Ho₂Ge₂O₇ [C2/m, #12] / a search for hops corrected in HSE06 (with a learned potential, which alone relaxed some or all structures) (remark: here with no correction for the supercell's size) / migration barrier for interstitial Cu along the easiest path, by HSE06 0.44 eV
BeThSiO₅ [P2₁/c, #14], ion: Cu, by: interstitial, directions: 1 / a search for hops corrected in HSE06 (with a learned potential, which alone relaxed some or all structures) / migration barrier for interstitial Cu along the easiest path, by HSE06 3.32 eV
Ba₃ScNb₃O₁₂ [R3̄m, #166], ion: Cu, by: interstitial, directions: 1 / HSE06 (on a learned potential's structures, which DFT didn't relax again where its forces were small, with any size correction from that potential's own relaxations, and in HSE06's lattice) / migration barrier for interstitial Cu along the easiest path, by HSE06 3.76 eV
MgNi2O3 [Immm] / HSE06 (on a learned potential's structures, which DFT didn't relax again where its forces were small, with any size correction from that potential's own relaxations, and in HSE06's lattice) / migration barrier for interstitial Cu along the easiest path, by HSE06 0.18 eV
CdB2O4 [P63] / HSE06 (on a learned potential's structures, which DFT didn't relax again where its forces were small, with any size correction from that potential's own relaxations, and in HSE06's lattice) (remark: here with no correction for the supercell's size) / migration barrier for interstitial Cu along the easiest path, by HSE06 1.98 eV
MgAl₂SnN₄ [I4̄, #82], ion: Cu, by: interstitial, directions: 1 / a search for hops corrected in HSE06 (with a learned potential, which alone relaxed some or all structures) / migration barrier for interstitial Cu along the easiest path, by HSE06 1.47 eV
BiTaO₄ [P1̄, #2] / HSE06 (on a learned potential's structures, which DFT didn't relax again where its forces were small, with any size correction from that potential's own relaxations, and in HSE06's lattice) / migration barrier for interstitial Cu along the easiest path, by HSE06 0.22 eV
monoclinic Dy₂O₃ [C2/m, #12] / a search for hops corrected in HSE06 (with a learned potential, which alone relaxed some or all structures) (remark: here with no correction for the supercell's size) / migration barrier for interstitial Cu along the easiest path, by HSE06 0.32 eV
La₃Si₆N₁₁ [P4bm, #100], ion: Cu, by: interstitial, directions: 1 / a search for hops corrected in HSE06 (with a learned potential, which alone relaxed some or all structures) / migration barrier for interstitial Cu along the easiest path, by HSE06 3.47 eV
NaBaHfSbO6 [P4/nmm] / HSE06 (on a learned potential's structures, which DFT didn't relax again where its forces were small, with any size correction from that potential's own relaxations, and in HSE06's lattice) / migration barrier for interstitial Cu along the easiest path, by HSE06 1.42 eV
V₃(BO₃)₂ [Pnnm, #58], ion: Cu, by: interstitial, directions: 1 / HSE06 (on a learned potential's structures, which DFT didn't relax again where its forces were small, with any size correction from that potential's own relaxations, and in HSE06's lattice) / migration barrier for interstitial Cu along the easiest path, by HSE06 1.87 eV
Cs₂TiO₃ [Cmcm, #63], ion: Cu, by: interstitial, directions: 1 / HSE06 (on a learned potential's structures, which DFT didn't relax again where its forces were small, with any size correction from that potential's own relaxations, and in HSE06's lattice) (remark: here with no correction for the supercell's size) / migration barrier for interstitial Cu along the easiest path, by HSE06 1.14 eV
Ni₂In₂O₇ [Fd3̄m, #227], ion: Cu, by: interstitial, directions: 1 / HSE06 (on a learned potential's structures, which DFT didn't relax again where its forces were small, with any size correction from that potential's own relaxations, and in B3LYP's lattice) / migration barrier for interstitial Cu along the easiest path, by HSE06 1.61 eV
MgZr₄O₉ [I4̄, #82], ion: Cu, by: interstitial, directions: 1 / a search for hops corrected in HSE06 (with a learned potential, which alone relaxed some or all structures) / migration barrier for interstitial Cu along the easiest path, by HSE06 1.29 eV
BiCrO₃ [R3c, #161], ion: Cu, by: interstitial, directions: 1 / a search for hops corrected in HSE06 (with a learned potential, which alone relaxed some or all structures) / migration barrier for interstitial Cu along the easiest path, by HSE06 1.29 eV
Mg₂Sc₂Sn₂O₉ [P3̄c1, #165], ion: Cu, by: interstitial, directions: 1 / a search for hops corrected in HSE06 (with a learned potential, which alone relaxed some or all structures) / migration barrier for interstitial Cu along the easiest path, by HSE06 1.60 eV
CoSiO₃ [R3̄, #148], ion: Cu, by: interstitial, directions: 1 / a search for hops corrected in HSE06 (with a learned potential, which alone relaxed some or all structures) / migration barrier for interstitial Cu along the easiest path, by HSE06 0.96 eV
MnGeO₃ [I4₁/a, #88], ion: Cu, by: interstitial, directions: 1 / HSE06 (on a learned potential's structures, which DFT didn't relax again where its forces were small, with any size correction from that potential's own relaxations, and in HSE06's lattice) / migration barrier for interstitial Cu along the easiest path, by HSE06 0.6 eV
monoclinic V₂O₃, ion: Cu, by: interstitial, directions: 1 / HSE06 (on a learned potential's structures, which DFT didn't relax again where its forces were small, with any size correction from that potential's own relaxations, and in HSE06's lattice) / migration barrier for interstitial Cu along the easiest path, by HSE06 2.44 eV
NaBaGeTaO₆ [F4̄3m, #216], ion: Cu, by: interstitial, directions: 1 / HSE06 (on a learned potential's structures, which DFT didn't relax again where its forces were small, with any size correction from that potential's own relaxations, and in HSE06's lattice) / migration barrier for interstitial Cu along the easiest path, by HSE06 2.87 eV
Lu2GeO5 [Pnnm], ion: Cu, by: interstitial, directions: 1 / HSE06 (on a learned potential's structures, which DFT didn't relax again where its forces were small, with any size correction from that potential's own relaxations, and in HSE06's lattice) (remark: here with no correction for the supercell's size) / migration barrier for interstitial Cu along the easiest path, by HSE06 2.05 eV
ScCrO₃ [R3̄, #148], ion: Cu, by: interstitial, directions: 1 / HSE06 (on a learned potential's structures, which DFT didn't relax again where its forces were small, with any size correction from that potential's own relaxations, and in HSE06's lattice) / migration barrier for interstitial Cu along the easiest path, by HSE06 1.58 eV
MgNiMn3O8 [R-3m] / a search for hops corrected in HSE06 (with a learned potential, which alone relaxed some or all structures) / migration barrier for interstitial Cu along the easiest path, by HSE06 1.49 eV
LiLa2BiO6 [P21/c], ion: Cu, by: interstitial, directions: 1 / HSE06 (on a learned potential's structures, which DFT didn't relax again where its forces were small, with any size correction from that potential's own relaxations, and in HSE06's lattice) / migration barrier for interstitial Cu along the easiest path, by HSE06 1.42 eV